{"formula": "amorphous Se-Ge-Te (35 at.% Ge and 15 at.% Te, balance Se)", "xc": "r2SCAN with HSE06's shift", "remark": "a learned potential made the glass; this method failed a lab check: Tauc gap, between like materials", "theoretical Tauc-plot optical bandgap [eV]": 0.997}